{"formula": "ruthenium monosilicide", "sg": "Pm-3m, no. 221", "case": "compressed along the [111] axis, cell otherwise free to relax", "xc": "RPBE", "true compressive stress (at 0.8% compressive strain) [GPa]": 1.46, "true compressive stress (at 2% compressive strain) [GPa]": 3.97, "true compressive stress (at 4% compressive strain) [GPa]": 10.0, "true compressive stress (at 6% compressive strain) [GPa]": 18.9, "true compressive stress (at 8% compressive strain) [GPa]": 31.1, "true compressive stress (at 10% compressive strain) [GPa]": 46.8}
{"formula": "indium(III) arsenide", "sg": "F-43m, no. 216", "case": "compressed along the [111] axis, cell otherwise free to relax", "xc": "DFT (PBEsol)", "true compressive stress (at 0.8% compressive strain) [GPa]": 0.71, "true compressive stress (at 2% compressive strain) [GPa]": 1.77, "true compressive stress (at 4% compressive strain) [GPa]": 3.52, "true compressive stress (at 6% compressive strain) [GPa]": 5.17, "true compressive stress (at 8% compressive strain) [GPa]": 6.66, "true compressive stress (at 10% compressive strain) [GPa]": 8.03}